First-principles data

formula & system & method & remark & result \\
\hline
reaction RhCp(CO)2* → Rh(CO)2* + (Cp)* on Rh(111) precovered with 7.6 CO per nm² & supercell area of 1.57 nm² & optB88-vdW//rev-vdW-DF2 & the same calculation in rev-vdW-DF2 missed its lab check on clean surfaces' barriers; DFT didn't follow the whole path & E$_{TS}$ − E$_{IS}$, with the adsorbed reactant as initial state 1.61 eV; saddle-point energy with respect to the gaseous reactant -1.30 eV \\
CH$_3$OH* dissociation into CH$_3$* and OH* on Mo(110) with 1.7 preadsorbed C$_6$H$_6$ per nm² & supercell area of 1.75 nm² & optB88-vdW//rev-vdW-DF2 & the same calculation in rev-vdW-DF2 missed its lab check on clean surfaces' barriers; the program warned about an electronic state & E$_{TS}$ − E$_{IS}$, with the adsorbed reactant as initial state 0.92 eV; reverse activation energy relative to the separately adsorbed products 2.71 eV \\
the reaction CH3CHCH2* → CH2CHCH2* + H* on Ir(100) & - & rev-vdW-DF2 & this method missed its lab check & E$_{TS}$ − E$_{IS}$, with the adsorbed reactant as initial state 0.30 eV; saddle-point energy with respect to the gaseous reactant -1.38 eV \\
*CH$_3$N → *CH$_2$N + *H on the Al/Ru-terminated RuAl(110) facet & - & RPBE//rev-vdW-DF2 & - & E$_{TS}$ − E$_{IS}$, with the adsorbed reactant as initial state 0.42 eV \\